First-principles data

We ran transition-state theory on optB88-vdW//r²SCAN+rVV10 on tetrakis(dimethylamido)hafnium adsorbed on a full inhibitor layer of aniline (bound by aniline → C6H6N* + H*; 1.7 per nm²), less one molecule per cell, on pristine amorphous HfO₂ (supercell area 1.19 nm², p_gas = 10 Pa) (remark: not checked against measurements; one patch of a glass that a learned potential made; the reference layer relaxed to a lower form; with estimated vibrations) and found that its log10 θeq of the intact molecule at 250 °C, neglecting reactions is 0.0.
When the reaction [C4H9S]* + Cu(hfac)2 → hfac* + [C4H9S]Cu(hfac)* (Cu(hfac)2 = bis(hexafluoroacetylacetonato)copper) at a full inhibitor layer of butanethiol (bound by BuSH → C4H9S* + ½ H2; 6.1 per nm²) on Cu(111) (clean surface) (1.48 nm² surface unit cell) is calculated with r²SCAN+rVV10 (remark: not checked against measurements; a product has no bond to the surface, and might desorb; a surface atom is drawn up, over an unknown barrier), the reaction energy with the products still adsorbed, referenced to the separated reactants is 0.76 eV and the ΔE_rxn (separated reactants → separated products) is 3.62 eV.
We ran r²SCAN+rVV10 on the reaction RuCp2 → Ru(C5H5)* + C5H5* (opening one of the surface's Si-O bonds; RuCp2 = bis(cyclopentadienyl)ruthenium) on dehydrated a-SiO₂ (1.4 free OH nm⁻², strained and exposed Si) (1.45 nm² surface unit cell) (remark: this method missed its lab check on barriers; an unconfirmed saddle; one patch of a glass that a learned potential made; the slab has a lower form) and found that its ETS − EIS, with the adsorbed state as initial state (IS) is 1.08 eV and its energy of the transition state with respect to the separated reactants is 0.23 eV.
We ran optB88-vdW//r²SCAN+rVV10 on the reaction [C2H6N]* + Mo(cht)(CO)3 → [C2H6N]Mo(cht)(CO)2* + CO (Mo(cht)(CO)3 = tricarbonyl(cycloheptatriene)molybdenum) at a full inhibitor layer of bis(dimethylamino)dimethylsilane (bound by SiMe2(NMe2)2 → SiC4H12N* + C2H6N*; 1.1 per nm²), less one molecule per cell, on clean TiN (100) facet (1.78 nm² surface unit cell) (remark: not checked against measurements; other bonds change too) and found that its reaction energy with the products still adsorbed, referenced to the separated reactants is -0.38 eV and its ΔE_rxn (separated reactants → separated products) is 0.58 eV.
We ran RPBE//r²SCAN+rVV10 on the reaction RuCp2 → Ru(C5H5)* + C5H5* (RuCp2 = bis(cyclopentadienyl)ruthenium) on Ru(0001) precovered with one monolayer of H in threefold fcc hollows (1.01 nm² surface unit cell) (remark: not checked against measurements) and found that its annealed-surface reaction energy, separated reactants to adsorbed products is 2.05 eV.